Simulation summary

At the scalar-relativistic LDA level, a pair of neutral H and Os atoms in vacuum (lowest electronic state found, relative to the separate atoms) (remark: not checked against measurements) shows an interaction potential at an internuclear distance of 0.3 Å of 508.2 eV, an interaction potential at an internuclear distance of 0.35 Å of 349.3 eV and an interaction potential at an internuclear distance of 0.4 Å of 247.5 eV.
According to scalar-relativistic ωB97M-V, a pair of neutral Y and Ta atoms in vacuum (lowest electronic state found, relative to the separate atoms) (remark: not checked against measurements; lacks spin-orbit coupling, which matters here) has an interaction potential at an internuclear distance of 1.8 Å of 4.039 eV, an interaction potential at an internuclear distance of 2 Å of 0.413 eV and an interaction potential at an internuclear distance of 2.2 Å of -0.676 eV.
According to scalar-relativistic Hartree-Fock, a pair of neutral K and As atoms in vacuum (lowest electronic state found, relative to the separate atoms) (remark: not checked against measurements) has an interaction potential at an internuclear distance of 1.1 Å of 79.43 eV, an interaction potential at an internuclear distance of 1.2 Å of 53.61 eV, an interaction potential at an internuclear distance of 1.3 Å of 36.57 eV, an interaction potential at an internuclear distance of 1.4 Å of 25.38 eV, an interaction potential at an internuclear distance of 1.5 Å of 18.02 eV and an interaction potential at an internuclear distance of 1.6 Å of 13.11 eV.
According to scalar-relativistic PBE0, a pair of neutral I and Ba atoms in vacuum (lowest electronic state found, relative to the separate atoms) (remark: not checked against measurements) has an interaction potential at an internuclear distance of 0.8 Å of 809.2 eV, an interaction potential at an internuclear distance of 0.9 Å of 523.6 eV, an interaction potential at an internuclear distance of 1 Å of 346.3 eV, an interaction potential at an internuclear distance of 1.1 Å of 237.2 eV, an interaction potential at an internuclear distance of 1.2 Å of 166.7 eV and an interaction potential at an internuclear distance of 1.3 Å of 119.1 eV.
At the scalar-relativistic Hartree-Fock level, an isolated pair of neutral C and Cs atoms (lowest electronic state found, relative to the separate atoms) (remark: not checked against measurements) shows an interaction potential at an internuclear distance of 1 Å of 74.35 eV, an interaction potential at an internuclear distance of 1.1 Å of 48.62 eV, an interaction potential at an internuclear distance of 1.2 Å of 31.73 eV, an interaction potential at an internuclear distance of 1.3 Å of 20.87 eV, an interaction potential at an internuclear distance of 1.4 Å of 13.96 eV and an interaction potential at an internuclear distance of 1.5 Å of 9.574 eV.
At the scalar-relativistic LDA level, a pair of neutral Li and Bi atoms in vacuum (lowest electronic state found, relative to the separate atoms) (remark: not checked against measurements; lacks spin-orbit coupling, which matters here) shows an interaction potential at an internuclear distance of 0.7 Å of 160.2 eV, an interaction potential at an internuclear distance of 0.8 Å of 100.5 eV, an interaction potential at an internuclear distance of 0.9 Å of 63.91 eV, an interaction potential at an internuclear distance of 1 Å of 41.33 eV, an interaction potential at an internuclear distance of 1.1 Å of 27.18 eV and an interaction potential at an internuclear distance of 1.2 Å of 18.14 eV.
At the scalar-relativistic PBE0 level, an isolated pair of neutral Nb and I atoms (lowest electronic state found, relative to the separate atoms) (remark: not checked against measurements) shows an interaction potential at an internuclear distance of 1.4 Å of 56.50 eV, an interaction potential at an internuclear distance of 1.5 Å of 37.48 eV, an interaction potential at an internuclear distance of 1.6 Å of 24.30 eV, an interaction potential at an internuclear distance of 1.8 Å of 9.183 eV, an interaction potential at an internuclear distance of 2 Å of 1.858 eV and an interaction potential at an internuclear distance of 2.2 Å of -1.546 eV.
At the scalar-relativistic LDA level, an isolated pair of neutral Sn and Hg atoms (lowest electronic state found, relative to the separate atoms) (remark: not checked against measurements) shows an interaction potential at an internuclear distance of 1.5 Å of 37.60 eV, an interaction potential at an internuclear distance of 1.6 Å of 24.00 eV, an interaction potential at an internuclear distance of 1.8 Å of 9.304 eV, an interaction potential at an internuclear distance of 2 Å of 3.011 eV, an interaction potential at an internuclear distance of 2.2 Å of 0.385 eV and an interaction potential at an internuclear distance of 2.4 Å of -0.619 eV.
At the scalar-relativistic r2SCAN level, an isolated pair of neutral As and Ir atoms (lowest electronic state found, relative to the separate atoms) (remark: not checked against measurements; lacks spin-orbit coupling, which matters here) shows an interaction potential at an internuclear distance of 1.6 Å of 5.936 eV, an interaction potential at an internuclear distance of 1.8 Å of -1.492 eV and an interaction potential at an internuclear distance of 2 Å of -3.631 eV.
At the scalar-relativistic ωB97M-V level, a pair of neutral Br and Pb atoms in vacuum (lowest electronic state found, relative to the separate atoms) (remark: not checked against measurements; lacks spin-orbit coupling, which matters here) shows an interaction potential at an internuclear distance of 1.1 Å of 163.4 eV, an interaction potential at an internuclear distance of 1.2 Å of 107.0 eV, an interaction potential at an internuclear distance of 1.3 Å of 70.82 eV, an interaction potential at an internuclear distance of 1.4 Å of 46.94 eV, an interaction potential at an internuclear distance of 1.5 Å of 30.80 eV and an interaction potential at an internuclear distance of 1.6 Å of 19.74 eV.
According to scalar-relativistic ωB97M-V, a pair of neutral Be and Tl atoms in vacuum (lowest electronic state found, relative to the separate atoms) (remark: not checked against measurements; lacks spin-orbit coupling, which matters here) has an interaction potential at an internuclear distance of 2.2 Å of -0.001 eV and an interaction potential at an internuclear distance of 2.4 Å of -0.288 eV.
According to scalar-relativistic MP2, an isolated pair of neutral Ne and Ir atoms (lowest electronic state found, relative to the separate atoms) (remark: not checked against measurements) has an interaction potential at an internuclear distance of 0.3 Å of 4709.8 eV, an interaction potential at an internuclear distance of 0.35 Å of 3142.0 eV, an interaction potential at an internuclear distance of 0.4 Å of 2183.7 eV, an interaction potential at an internuclear distance of 0.45 Å of 1562.4 eV, an interaction potential at an internuclear distance of 0.5 Å of 1135.3 eV and an interaction potential at an internuclear distance of 0.6 Å of 616.7 eV.
At the scalar-relativistic LDA level, a pair of neutral S and Ru atoms in vacuum (lowest electronic state found, relative to the separate atoms) (remark: not checked against measurements) shows an interaction potential at an internuclear distance of 0.6 Å of 732.7 eV, an interaction potential at an internuclear distance of 0.7 Å of 443.7 eV, an interaction potential at an internuclear distance of 0.8 Å of 273.4 eV, an interaction potential at an internuclear distance of 0.9 Å of 164.2 eV, an interaction potential at an internuclear distance of 1 Å of 97.53 eV and an interaction potential at an internuclear distance of 1.1 Å of 58.10 eV.
At the scalar-relativistic Hartree-Fock level, a pair of neutral Sr and Sn atoms in vacuum (lowest electronic state found, relative to the separate atoms) (remark: not checked against measurements) shows an interaction potential at an internuclear distance of 0.7 Å of 970.0 eV, an interaction potential at an internuclear distance of 0.8 Å of 587.4 eV, an interaction potential at an internuclear distance of 0.9 Å of 364.7 eV, an interaction potential at an internuclear distance of 1 Å of 236.3 eV, an interaction potential at an internuclear distance of 1.1 Å of 158.9 eV and an interaction potential at an internuclear distance of 1.2 Å of 109.7 eV.
At the scalar-relativistic Hartree-Fock level, a pair of neutral As and Nb atoms in vacuum (lowest electronic state found, relative to the separate atoms) (remark: not checked against measurements) shows an interaction potential at an internuclear distance of 1.3 Å of 47.68 eV, an interaction potential at an internuclear distance of 1.4 Å of 31.33 eV, an interaction potential at an internuclear distance of 1.5 Å of 20.63 eV, an interaction potential at an internuclear distance of 1.6 Å of 13.53 eV, an interaction potential at an internuclear distance of 1.8 Å of 5.209 eV and an interaction potential at an internuclear distance of 2 Å of 1.533 eV.
According to scalar-relativistic MP2, an isolated pair of neutral Br and Kr atoms (lowest electronic state found, relative to the separate atoms) (remark: not checked against measurements) has an interaction potential at an internuclear distance of 0.6 Å of 1123.2 eV, an interaction potential at an internuclear distance of 0.7 Å of 636.4 eV, an interaction potential at an internuclear distance of 0.8 Å of 389.3 eV, an interaction potential at an internuclear distance of 0.9 Å of 252.6 eV, an interaction potential at an internuclear distance of 1 Å of 169.4 eV and an interaction potential at an internuclear distance of 1.1 Å of 114.7 eV.